At the HSE level, Cd1 Hg2 P2 (#24) shows a formation energy of 0.10 eV/atom. According to r²SCAN, Ba1 Cu1 Si1 (#194) has a ratio of the second-greatest to the greatest of the three principal plasma energies of 1. According to PBEsol, harmonic, As4 Ca1 Zr3 (#221) (element: Zr) has a lowest optical phonon at Γ (negative if imaginary) by PBEsol of 83 cm⁻¹, a highest phonon at Γ without the LO shift by PBEsol of 311 cm⁻¹, a lowest phonon among the waves that double the cell (negative if imaginary) by PBEsol of 62 cm⁻¹, a most imaginary phonon (negative, or 0 if there is none) by PBEsol of 0 cm⁻¹, a top of the phonon spectrum by PBEsol of 313 cm⁻¹ and a mean phonon frequency by PBEsol of 168 cm⁻¹. At the HSE level, NaZr2N3 (Immm) shows a theoretical band gap of 1.80 eV.